Calculated properties

| Formula | Symmetry | Case | Method | Remark | Result | expt. |
|---|---|---|---|---|---|---|
| Hg3S2Se | I-4m2 | - | GGA-PBEsol | - | lowest ω_opt(Γ) (< 0 if imaginary) 19.99 cm^-1 | - |
| Pt₅Co₄Pd | P4/m | - | r²SCAN | - | DOS near EF (about ±0.2 eV) 0.962 states/eV per atom; electron spin polarization in an energy window around EF -67.74 %; largest local magnetic moment (spin contribution) 2.199 μ_B | - |
| SiSn | P6₃mc | - | PW91 | - | B0 56 GPa | - |
| SrCaO₂ | Pnma | - | r2SCAN+D3(BJ) | doubtful: it includes the strain energy of another functional's geometry | total energy with respect to the P6̄m2 structure -20.18 meV per atom | - |
| rhombohedral BaTiO₃ | - | [0001] axis strained uniaxially by -1% | HSE | - | calculated Eg (direct) 4.383 eV | unstrained BaTiO3 (tetragonal, P4mm): smallest direct gap = 3.05 eV (single crystal, 298 K, from k^2 extrapolation, optical absorption edge) |
| Zr₂V₃N₅ | R3̄m | - | GGA-PBE | - | electron spin polarization in an energy window around EF 5.23 %; largest local magnetic moment (spin contribution) 0.531 μ_B | - |
| Ti4PdPt3Ge4 | P-43m | - | PBE0 | - | calculated Eg (direct) 2.087 eV | - |
| Sr₂H₂ClBr | P4mm | - | GGA-PBEsol | - | a 4.112 Å; lattice constant c 7.076 Å; density ρ 4.060 g/cm3; avg. NN distance rNN 2.678 Å; min. H–1NN distance 2.459 Å; longest H bond length in the first coordination shell 2.484 Å | - |
| bcc La | - | - | PW91 | - | DOS near EF (about ±0.2 eV) 2.808 states/eV per atom; average vF 3.115 10⁵ m/s | - |
| Fe₉Pt₂Ni | P4/mmm | - | EAM (force field) | doubtful: it relaxed to a cell whose proportions differ from the given one's by over 8%; without LO-TO splitting | top zone-centre optical mode 320 cm^-1 | - |
| CuNi₃ | Pm3̄m | external pressure of 8 GPa | GGA-PBEsol | doubtful | DOS near EF (about ±0.2 eV) 1.137 states/eV per atom; electron spin polarization in an energy window around EF -51.77 % | - |
| Hf₃ZrO₈ | Immm | - | MACE-MPA-0 (machine-learned potential) | - | formation energy per atom -3.65 eV per atom | - |
| FeCoNi₂B₄ | Pmm2 | +3% [100]/[010] shear strain | GGA-PBE | - | DOS near EF (about ±0.2 eV) 0.453 states/eV per atom; electron spin polarization in an energy window around EF 2.84 %; largest local magnetic moment (spin contribution) 1.222 μ_B; strain energy per atom 3.377 meV per atom; shear component of the stress tensor 4.514 GPa | - |
| WTiSi₂ | Pmc2₁ | +3% equibiaxial strain in (001) | PET-OMat-S (machine-learned potential) | - | mean atomic volume 14.9 Å³/atom | - |
| Fe₂GaAl | P4/mmm | - | GGA-PBE | - | mean atomic volume 12.0 Å³/atom | - |
| VW3Ge2Si6 | Cm | - | GGA-PBEsol | - | DOS near EF (about ±0.4 eV) 0.262 states/eV per atom | - |
| CdGe₂I₆ | P3̄m1 | - | PBE0@PBE | - | calculated Eg (direct) 3.411 eV | - |
| Mg₂CdZnSe₄ | Pm | [100] axis strained uniaxially by +1% | GGA-PBE | - | mean atomic volume 26.9 Å³/atom | - |
| chalcopyrite CuGaSe₂ | I4̄2d | [110] axis strained uniaxially by +1% | GGA-PBEsol | - | lowest ω_opt(Γ) (< 0 if imaginary) 63.03 cm^-1 | - |
| TiAl3-type TaGa₃ | - | - | GGA-PBEsol | - | density ρ 10.52 g/cm3; avg. NN distance rNN 2.671 Å; a 3.777 Å; lattice constant c 8.633 Å; average Ga-site bond length (12 nearest neighbors) 2.802 Å | a = 3.796, c = 8.704 Å (D022) |
| Rb₄Cu₃FeF₁₂ | Amm2 | - | r²SCAN | - | net magnetic moment μ 0.20 μ_B/atom | - |
| Mg2AsI | P3m1 | -1.5% biaxial strain in the (10-10) plane | GGA-PBEsol | - | strain energy per atom 3.786 meV per atom; average in-plane stress (tensile positive) -1.475 GPa | - |
| FePtPdNi | Pmmm | +2.4% equibiaxial strain in (010) | EAM (force field) | - | mean atomic volume 13.0 Å³/atom | - |
| Hf₂NbO₆ | P3̄m1 | [11̄00] axis strained uniaxially by +0.75% | RPBE | - | DOS near EF (about ±0.2 eV) 0.689 states/eV per atom | - |